Calculated properties

Calculations on CuSrAsF7 [Pc] with r2SCAN+rVV10 yield a density of 4.46 g/cm³, an energy above competing phases of 18 meV/atom and a cohesive energy of 4.29 eV/atom.
With r2SCAN+U+rVV10, we obtain for W2NiO7 [P1] a density of 6.92 g/cm³ and an energy above competing phases of 174 meV/atom.
With r²SCAN, we obtain for NiGe3 [P-3m1] (nonmagnetic calculation) a density of 6.59 g/cm³, a cohesive energy of 4.15 eV/atom and a states at Fermi level of 0.248 per eV per atom.
Calculations on ZrAlScSe5 [P2_1/m] with r2SCAN+rVV10 yield a density of 4.53 g/cm³, an energy above competing phases of 10 meV/atom and a cohesive energy of 4.94 eV/atom.